Computed values

crystal & symmetry & method & remark & residual resistivity per at.% of excess Si (dilute limit, with off-center Si on Nb's site as the compensating defect) [μΩ cm] \\
\hline
niobium disilicide & P6$_{2}$22 & PBEsol + defect scattering theory & not checked against measurements; this defect holds the excess only above a site fraction of about 4e-08 at 400 °C & 56.8 \\